First-principles data

Within rev-vdW-DF2, CHCHCHCHCCC(ads) on O-precovered Mo(110) with an O areal density of 10.7 × 10^14 cm⁻² (1.12 nm² cell) (remark: the layer rearranges into a higher form than its reference, and a lower one may exist; the layer has a lower arrangement that the search missed) is found to have a shortest C–Mo bond length between adsorbate and surface of 2.01 angstrom and a d_max(C-C) within the adsorbate of 1.44 angstrom.